Calculated properties

Within LDA, rutile-structured TiO2 ((100) film strained 25% of the way to the lattice of MoO2, space group Pnnm, the ideal rutile cell's axes) (remark: the same calculation in r2SCAN+rVV10 missed its lab check; r2SCAN+rVV10 missed a lab check of how strain shifts anatase's soft mode; undoped rutile TiO2 comes out much too soft) is found to have a soft phonon frequency for polarization along a of 140 1/cm, a frequency of the b-polarised soft phonon of 128 1/cm, an ω_soft (E ∥ c) of 144 1/cm, an a-axis soft-mode contribution normalized to the a-axis ionic dielectric constant of 0.97, a soft-mode fraction of the ionic dielectric constant along b of 0.97 and a soft-mode share of the c-axis lattice permittivity of 1.
A surface O atom (bonded to 3 Zr, and to Zr of the adsorbate; 0.9 Å below the adsorbate-free surface's top heavy atom) beside the adsorbed product of the step O-H* + Zr(NMe2)4 → O-Zr(NMe2)3* + HNMe2 on hydroxyl-covered monoclinic ZrO2(-111) with a bridging OH density of 4.5 × 10¹⁴ cm⁻² (adsorption density 0.75 nm⁻²) was studied in PBEsol ΔSCF on r²SCAN+rVV10 geometries (remark: its lab check passed, but had no case like this; the product may have lower forms), where its BE(O 1s) relative to E_vac of the surface prior to adsorption (single-line experimental calibration) equals 534.74 eV and its XPS chemical shift of O 1s from the substrate component equals -0.09 eV.
The etch step (*Si)2(*SiI)SiI + HI(g) → (*Si)(*SiI)SiI2 + *SiH (HI breaking the Si-Si back bond) on (2×1)-reconstructed Si(100) surface with each dimer atom capped by a single I (lateral cell size: 1.18 nm²) was studied in HSE06-D3(BJ)//r²SCAN+rVV10 (remark: r2SCAN+rVV10 missed its lab check on barriers; a lower path may exist; includes the strain of a crowded layer), where its intrinsic activation barrier (referenced to the adsorbed reactants) equals 2.80 eV, its barrier height relative to the separated reactants equals 2.50 eV, its activation energy of the reverse reaction equals 1.42 eV and its ΔE‡_overall (maximum of E_j − E_i with state j after state i) equals 2.80 eV.
Within ωB97M-V//ωB97X-D3(BJ), gaseous PH(OEt) (name: ethoxohydridophosphorus) (remark: not checked against measurements) is found to have an adiabatic EA of 0.84 eV.
An O atom (bonded to 1 Ga and 2 Zn; to 2 Ga and 1 Zn without the defect; 3.73 Å from the defect) at an O vacancy (charge +2; the missing O was bonded to 2 In, 1 Ga and 1 Zn; nearest metals Ga at 2.2 Å, In at 2.3 Å, In at 2.6 Å, Zn at 3.7 Å and Zn at 3.7 Å) in reduced-density amorphous InGaZnO4 (ρ = 5.53 g cm⁻³) was studied in HSE06 on r²SCAN geometries (remark: such values missed their lab check; a learned potential made the glass; includes a lasting rearrangement of the glass), where its nuclear quadrupole coupling constant C_Q of ¹⁷O equals 4.12 MHz.
Within r²SCAN on r²SCAN+rVV10 geometries, the reaction Si-O + HBr → Si-Br + H-O of one molecule with one Si-O bond in Si32P4O74 model of phosphosilicate glass with one phosphorus atom per eight silicon atoms (one representative site, d(Si–O) = 1.62 Å, ∠Si–O–Si = 148°, attacked Si bound to 4 O, leaving O to 2 Si) (remark: not checked against measurements; the glass is a bond-switching model) is found to have an energy of the molecular precursor state relative to the gas-phase molecule plus the empty glass of 1.30 eV.
TiO2 in the rutile structure with Al on 2 of the Ti sites and 1 O site left vacant in 8 formula units (lowest-energy arrangement considered, -2% biaxial epitaxial strain, (100) film, SG P1, axes as in ideal rutile) was studied in PBEsol on r²SCAN+rVV10 geometries (remark: not checked against measurements), where its mean Born dynamical charge of aluminum in the a direction equals 3.49 e, its average Al Born charge Z* parallel to b equals 3.34 e, its ⟨Z*_cc⟩ of Al equals 3.50 e, its mean Born dynamical charge of titanium in the a direction equals 5.34 e, its average Ti Born charge Z* parallel to b equals 5.06 e and its ⟨Z*_cc⟩ of Ti equals 6.42 e.
N-substituted O site in an a-SiO2 stack with Ru(0001) electrodes on both sides and 1.1 more O per square nanometre (N = 10.5×10¹³ cm⁻², a-SiO2 site coordinated to 2 Si, 4.4 Å from the electrode's outermost plane at interface 1) was studied in HSE06 (remark: one site in one model; includes a false magnetism of the electrode; only its sign was checked against measurements), where its electron Schottky barrier shift (positive if the effective work function rises) equals 2.19 eV.
Interstitial H at the Si core of the Frank partial of vacancy type in C1 Si1 in P63mc (polytype 4H, Burgers vector b = 1/4[0001], line sense ⟨11-20⟩, fault lying in (0001), best core structure located, defects 12.3 Å apart along the core) was studied in r2SCAN (remark: not checked against measurements), where its ε(+1/0) − E_VBM,bulk at the core equals 1.23 eV, its ε(0/-1) − E_VBM,bulk at the core equals 1.46 eV and its (+1/-1) transition level above the bulk valence band maximum for the defect in bulk material equals 1.35 eV.
Within DD-PBE0 on HSE06 geometries, Mg on Si's site next to a vacancy of N in beta-Si3N4 in P63/m (charge -2, spin 1/2, on the N site with 3 Si at a mean 1.73 Å, about Cs symmetry, nucleus: Si with 3 N at 1.78 Å, with the most spin) (remark: the isotropic part lacks core polarization) is found to have an A_iso(²⁹Si) of -846 MHz and a ²⁹Si anisotropic HFCC A_aniso (A∥ = A_iso + 2A_aniso) of -33.1 MHz.
Within r²SCAN+rVV10, a coherent epitaxial Rh film on Cu(100) (1-ML overlayer) (remark: a stack has a lower form in a 2×2 cell) is found to have a work function of 5.33 eV, a d_min between first-ML atoms and substrate Cu of 2.63 Å, a Bader charge per atom in the first layer of -0.12 e, a magnitude of the Hirshfeld spin population N↑ − N↓ per atom in the top layer of 0.88 μ_B and a top-layer d-band centroid relative to the Fermi energy of -1.92 eV.
Within r²SCAN+rVV10//rev-vdW-DF2, RuO3* → RuO2* + O* on Ru(0001) precovered with 3.9 C/nm² (periodic surface cell of 1.02 square nanometres) (remark: the same calculation in rev-vdW-DF2 missed its lab check on clean surfaces' barriers; the layer rearranges into a higher form than its reference, and a lower one may exist; an adsorbed state may be short-lived; the search may have missed a lower arrangement of the layer) is found to have a reaction barrier measured from the adsorbed reactant of 0.25 eV.
Interstitial H in 3R-InSe was studied in HSE06 (remark: a lower state may be missing), where its ε(-1/+1) − E_v equals 0.82 eV and its E_c − ε(-1/+1) equals 0.34 eV.
Within r2SCAN, an O atom (bonded to 1 Ga and 3 Zn; 3.30 Å from the defect) at an O vacancy holding two H (charge 0; as two H on metals; the missing O was bonded to 1 In, 1 Ga and 1 Zn; nearest metals Ga at 2.2 Å, Zn at 2.2 Å, In at 2.3 Å, Zn at 3.3 Å and Zn at 3.5 Å) in amorphous phase of In-Ga-Zn-O with 1:3:6 cation stoichiometry (remark: such values missed their lab check; a learned potential made the glass) is found to have a nuclear quadrupole coupling constant C_Q of ¹⁷O of 0.78 MHz and an electric field gradient asymmetry parameter of 0.88.
SiCH3(ads) + H(ads) → CH4(ads) + Si(ads) on Si-terminated NiSi2(111) was studied in harmonic transition-state theory on rev-vdW-DF2 (remark: this method missed its lab check on barriers), where its base-10 logarithm of the per-site forward rate constant in s⁻¹ at 200 °C and unit coverages equals -5.2, its base-10 logarithm of the per-site forward rate constant in s⁻¹ at 300 °C and unit coverages equals -1.9, its base-10 logarithm of the per-site forward rate constant in s⁻¹ at 400 °C and unit coverages equals 0.4 and its log10 of the reverse rate coefficient in s⁻¹ per surface site at 300 °C, for unit coverages of the reacting species equals -4.7.
Within harmonic transition-state theory on RPBE//rev-vdW-DF2, the reaction Mo(PhEt)2* → Mo(cyclo[C(CHCH3)CHCHCHCHCH])(PhEt)* + H* on Mo(110) precovered with 9.1 NH per nm² (1.75 nm² cell, PhEt: ethylbenzene) (remark: the program warned about an electronic state; the layer rearranges into a higher form than its reference, and a lower one may exist; may be too fast, as any rise to the separated fragments isn't counted; the reactant is unbound in this method, so this means little) is found to have a log10 of the forward rate coefficient in s⁻¹ at 200 °C of -9.0, a log10 of the forward rate coefficient in s⁻¹ at 300 °C of -5.2 and a log10 of the forward rate coefficient in s⁻¹ at 400 °C of -2.6.
Interstitial B in α-Ga2O3 was studied in DD-RSH-CAM (remark: a lower state may be missing; the host's gap may be too wide; this method missed its lab check), where its ε(+1/+3) − E_v equals 5.35 eV and its E_c − ε(+1/+3) equals 0.55 eV.
gaseous GeMeI3 (name: triiodo(methyl)germane) was studied in CCSD(T)//ωB97X-D3(BJ) (remark: not checked against measurements), where its vertical IP equals 9.29 eV, its AIE (cation rearranges) equals 8.99 eV and its adiabatic EA equals 1.93 eV.
Within r²SCAN+rVV10, Hf0.5Zr0.5O2 in the tetragonal P42/nmc phase with 6.25% silicon substitution on the cation sublattice (σ = 0, single SQS configuration, Hf15Zr15Si2O64) (remark: the tetragonal cell is distorted, and is tetragonal only on average) is found to have an effective coordination number of silicon of 4.0, a mean bond length around Si of 1.674 Å, an effective coordination number of hafnium of 6.4, a mean bond length around Hf of 2.126 Å, an effective coordination number of zirconium of 6.5 and a mean bond length around Zr of 2.137 Å.
a vacuum-separated HfO2 (111) slab containing 4 cation planes and constructed from the non-centrosymmetric orthorhombic structure (space group Pca2_1) (P_s along c, 1 × (OH⁻ on the + face, H⁺ on the − face) adsorbed per cell of area 45 Å²) was studied in r²SCAN on r²SCAN+rVV10 geometries (remark: not checked against measurements; sensitive to the arrangement of H), where its vacuum level offset ΔE_vac (positive polar face minus negative polar face) equals 0.43 eV.
Within ωB97X-V, the gas-phase TS connecting the reactants WCl5 and cyclo[CH2SiH2CH2SiH2] with the product W(CH2SiH2CH2SiH2Cl)Cl4 (doublet path; second reactant: a molecular model of a carbosilane ring of two Si; surface modeled: a low-k organosilicate) is found to have a d(Si–Cl) of the forming bond of 2.90 Å and a Mayer bond order of the developing silicon–chlorine bond of 0.16.
the dissociation of adsorbed Al(C2H5)2(CH3) into adsorbed Al(C2H5)(CH3) and C2H5 on the Al-terminated Al3Ta(110) surface was studied in rev-vdW-DF2 (remark: this method missed its lab check), where its reaction barrier measured from the adsorbed reactant equals 0.25 eV and its apparent activation energy relative to the gas-phase reactant equals -1.10 eV.
Within PBEsol ΔSCF on r²SCAN+rVV10 geometries, a Cl atom (bonded to Hf; one of 4 alike) of intact adsorbed HfCl4 on AlN (10-10) face with all top aluminum sites singly occupied by OH and all top nitrogen sites singly occupied by hydrogen (adsorption density 1.08 nm⁻²) (remark: not checked against measurements; the surface is metastable, as it has a lower form) is found to have a Cl 2p3/2 binding energy minus that of Cl bonded to Hf in gaseous HfCl4 of -2.95 eV.
Within optB88-vdW//r²SCAN+rVV10, the reaction [C2H6N]* + Mo(PhEt)2 → [C2H6N]Mo(PhEt)* + PhEt (Mo(PhEt)2 = bis(ethylbenzene)molybdenum) at a full inhibitor layer of bis(dimethylamino)dimethylsilane (bound by SiMe2(NMe2)2 → SiC4H12N* + C2H6N*; 1.1 per nm²), less one molecule per cell, on clean TiN(100) surface (1.78 nm² periodic slab model) (remark: not checked against measurements; a structure isn't fully relaxed; from a constrained structure, not a true saddle; its electronic state is in doubt; the true top may be higher) is found to have a TS energy relative to separated reactants of 1.19 eV.
Si(nPr)(OMe)3 adsorbed on bare W(110) (coverage 0.67 × 10¹⁴ cm⁻², molecular state) was studied in r²SCAN+rVV10 (remark: partly dissociated, with a bond stretched by over 18%; at best metastable, as a reacted form is lower in r2SCAN+rVV10), where its min. d(Si–W), adsorbate Si to surface W equals 2.60 Å, its min. d(O–W), adsorbate O to surface W equals 2.15 Å, its largest Δr(Si–O) upon adsorption equals 0.439 Å, its largest Δr(Si–C) upon adsorption equals 0.029 Å and its largest Δr(C–O) upon adsorption equals 0.020 Å.
An In atom (bonded to 5 O at 2.09 to 2.15 Å) in amorphous phase of In-Ga-Zn-O with 2:1:2 cation stoichiometry (quenched sample no. 4, free of defects) was studied in r2SCAN (remark: such values missed their lab check, which had only other elements; a learned potential made the glass), where its C_Q(¹¹⁵In) equals 195 MHz and its electric field gradient asymmetry parameter equals 0.30.
Within ωB97M-V//ωB97X-D3(BJ), gaseous Ga(SiH3)2 (name: bis(silyl)gallium) is found to have a cation energy change on optimisation from the neutral molecule's geometry of -0.93 eV and an anion relaxation energy (E_relaxed − E_neutral geometry) of -0.71 eV.
gaseous V(SiH3)3⁻ (quartet, anion of: tris(silyl)vanadium) was studied in ωB97X-D3(BJ), where its shortest center-to-ligand V-Si distance equals 2.555 Å, its longest V–Si distance from the central atom to a ligand equals 2.644 Å, its smallest ∠(Si–V–Si) equals 99 ° and its θ_max(Si–V–Si) equals 156 °.
Within r²SCAN on r²SCAN+rVV10 geometries, one Cl2 molecule in amorphous organosilicate dielectric (SiCOH) averaging 0.67 methyl groups per silicon atom (simulated as Si27C18O45H54) (at the migration bottleneck of one glass model, centred 1.57 Å from the nearest atom before gas insertion, tightest contact 2.40 Å from guest Cl to host H) (remark: not checked against measurements; the glass is a bond-switching model; for the intact gas, which may also react with the glass) is found to have a permeation energy barrier ΔE_perm (top of the easiest pathway through the glass, with the free gas as zero) of 0.69 eV and an E_a for diffusion (highest transition state on the easiest route through the glass vs. the most stable site) of 0.75 eV.
Interstitial Cr in sapphire (Al2O3) was studied in r2SCAN (remark: the guest may have taken a host atom's site), where its Bader charge on Cr for defect charge state q = +4 equals 2.09 e and its Bader charge on Cr for defect charge state q = +3 equals 1.86 e.
A C atom (bonded to 3 F and C; one of 2 alike) of intact adsorbed hexafluoroacetylacetone (enol) on clean NiAl(110) surface (adsorption density 1.08 nm⁻²) was studied in RPBE ΔSCF on r²SCAN+rVV10 geometries (remark: its lab check passed, but had no case like this), where its C 1s XPS peak position on a Fermi-referenced binding-energy scale calibrated with one measured line equals 291.33 eV.
The etch step (*O)3Ti(OH) + HF(g) + H2O(g) → (*O)3TiF + H2O(g) + H2O(g) (HF replacing OH, with H2O as the proton's relay; Ti in place of the reacting Si atom) on α-cristobalite SiO2(101) slab terminated by 4.9 single Si–OH groups per nm² of surface (lateral cell size: 1.63 nm²) was studied in HSE06-D3(BJ)//r²SCAN+rVV10 (remark: not checked against measurements; a lower adsorbed state, with the proton already passed, may exist), where its combined adsorption energy E_ads of both molecules in the pre-reaction complex (negative if favourable) equals -1.37 eV.